First-principles data

At the r2SCAN+rVV10 level, the reaction BH3 → BH2* + H* (dissociative adsorption) on unpassivated Rh(111) surface (0.99 nm² surface cell) (remark: this method missed its lab check on barriers; a higher saddle may lie on the way; a lower path may exist; other bonds change too; r2SCAN+rVV10's magnetism here may be an artefact; the saddle covers only a later part of the step) shows an activation energy from the adsorbed state of 0.08 eV and a relative energy of the transition state (zero = separated reactants) of -2.88 eV.
According to HSE06-D3(BJ)//r2SCAN+rVV10, the reaction N-HfCl3* + N2H4 → N-HfCl2(NHNH2)* + HCl (co-reactant's ligand exchange; following N-H* + HfCl4 → N-HfCl3* + HCl; the grafted Hf is bonded to one N and three NH2 of the surface) on NH2/NH-terminated β-Si3N4(0001) (6.0 NH2 nm⁻², 6.0 NH nm⁻²) (1.50 nm² surface cell) (remark: r2SCAN+rVV10 missed its lab check on barriers; a higher saddle may lie on the way) has a forward barrier, highest climb from a minimum to a saddle point of 1.20 eV.
According to HSE06-D3(BJ)//r2SCAN+rVV10 with a ωB97M-V cluster correction, the reaction Ge2H6(g) → GeH3* + GeH3* (dissociative adsorption; GeH3 goes to the Ge atom and GeH3 to the P atom) at the two atoms of one dimer (bare Ge and bare P) on otherwise H-terminated Ge(001)-(2×1) (2.56 nm² surface cell) (remark: r2SCAN+rVV10 missed its lab check on barriers) has an activation energy from the adsorbed state of 0.86 eV, a relative energy of the transition state (zero = separated reactants) of 0.39 eV and an overall reaction barrier, maximum energy rise from any state to a subsequent state of 0.86 eV.
According to HSE06-D3(BJ)//r2SCAN+rVV10, the reaction F* + H* → HF(g) (recombinative desorption) at neighbouring atoms of two dimers in one row (Ge-F and Ge-H) on otherwise clean Ge(001)-2×1 (2.56 nm² cell) (remark: r2SCAN+rVV10 missed its lab check on barriers) has an activation energy barrier (Ea) of 1.73 eV and a reverse barrier from the adsorbed products of 0.62 eV.
At the r2SCAN+rVV10 level, the reaction Si-H* + Ni(iPr-amd)2 → Si-Ni(iPr-amd)* + HiPr-amd (ligand exchange on a hydrogen-ended surface; iPr-amd = N,N'-diisopropylacetamidinato) on Si(100)-(2×1), with one H on each dimer atom (1.18 nm² cell) (remark: not checked against measurements; a lower path may exist; a spin crossing wasn't calculated; crowded by its periodic images) shows an activation energy from the adsorbed state of 0.77 eV, a relative energy of the transition state (zero = separated reactants) of -0.30 eV and a reverse barrier from the adsorbed products of 1.00 eV.
At the rev-vdW-DF2//r2SCAN+rVV10 level, the reaction O-SnBr3* + H2O → O-SnBr2(OH)* + HBr (co-reactant's ligand exchange; following O-H* + SnBr4 → O-SnBr3* + HBr; the grafted Sn is bonded to one O and one OH of the surface) on hexagonal wurtzite ZnO(0001) surface hydroxylated with 5.6 bridge-bonded OH per nm² (1.08 nm² surface cell) (remark: r2SCAN+rVV10 missed its lab check on barriers; a lower path may exist; other bonds change too; the barrier may be largely the molecule's release from another site; the polar slab has an unscreened field; the products lie above the transition state; the reference surface relaxed to a lower form; the saddle covers only part of the step; the saddle may be that of another motion) shows an activation energy from the adsorbed state of 1.02 eV, a relative energy of the transition state (zero = separated reactants) of -0.21 eV and an overall energy barrier including desorption (largest rise from any state to a later one) of 1.84 eV.
At the HSE06-D3(BJ)//r2SCAN+rVV10 level, the reaction O-H* + O-POCl2* → (O)2POCl* + HCl (later ligand exchange; following O-H* + POCl3 → O-POCl2* + HCl; the grafted P is bonded to one O of the surface) on amorphous SiO2 with 4.1 OH/nm² (1.45 nm² surface cell) (remark: r2SCAN+rVV10 missed its lab check on barriers; one patch of a glass that a learned potential made) shows an activation energy barrier (Ea) of 2.00 eV and a reverse barrier from the adsorbed products of 1.96 eV.
At the RPBE//r2SCAN+rVV10 level, the etch step (*NH)2(*O)SiF + HF(g) + H2O(g) → (*NH)(*O)SiF2 + *NH2 + H2O(g) (HF breaking the Si-N back bond, with H2O as the proton's relay) on a-Si2N2O (1.7 NH2 nm⁻², 3.4 OH nm⁻², 3.4 NH nm⁻²) (initial-state bond distances at the Si site: 1.59 Å to F, 1.64 Å to O, 1.69 and 1.71 Å to N, with the 1.71 Å bond breaking, surface cell of 1.18 nm²) (remark: r2SCAN+rVV10 missed its lab check on barriers; a higher saddle may lie on the way; a proton is already shared or passed in the adsorbed state; its edge-sharing tetrahedra may be unusually reactive; one patch of a glass that a learned potential made; one site of one small amorphous model; the surface is metastable, as it has a lower form) shows an activation energy from the adsorbed state of 1.52 eV.
At the rev-vdW-DF2//r2SCAN+rVV10 level, the reaction CH3* → CH2* + H* (decomposition of an adsorbed fragment; the group's H moves to a surface N atom that is three or more bonds from its site, and its C atom bonds to a surface In atom that is two bonds from its site) at two bonded surface atoms (In-CH3 and N-H) on otherwise adsorbate-free InN(10-10) surface (1.61 nm² surface cell) (remark: r2SCAN+rVV10 missed its lab check on barriers; its electronic state is in doubt; the path was followed in a higher electronic state) shows an activation energy barrier (Ea) of 1.18 eV and a reverse barrier of 1.03 eV.
At the HSE06-D3(BJ)//r2SCAN+rVV10 level, the ligand transfer O* + MoF6 → O-MoF5* + F*, which hands F to a top Mg atom (originally bonded to 5 O) on clean MgO(100) (1.41 nm² surface cell) (remark: not checked against measurements; a higher saddle may lie on the way; a lower path may exist; the path was followed in a higher electronic state) shows an activation energy from the adsorbed state of 1.63 eV and an apparent activation barrier relative to the separated reactants of -0.72 eV.
According to ωB97M-V//r2SCAN+rVV10, the ligand transfer F* + BBr3 → Br* + BFBr2, which hands Br to a top Zn atom (originally bonded to 5 F) on ZnF2(110) (1.65 nm² surface cell) (remark: r2SCAN+rVV10 missed its lab check on barriers; a higher saddle may lie on the way; a lower path may exist) has an activation energy from the adsorbed state of 0.34 eV, an apparent activation barrier relative to the separated reactants of -1.18 eV and a reverse barrier from the adsorbed products of 0.14 eV.
At the HSE06-D3(BJ)//r2SCAN+rVV10 level, the ligand transfer F* + Al(NMe2)3 → NMe2* + AlF(NMe2)2, which hands NMe2 to a top La atom (originally bonded to 9 F) on LaF3(0001) (1.33 nm² cell) (remark: r2SCAN+rVV10 missed its lab check on barriers; a lower path may exist; no saddle was found; the barrier may be largely the molecule's release from another site) shows an activation energy from the adsorbed state of 2.87 eV and an overall barrier including desorption (largest rise from any state to a later one) of 2.87 eV.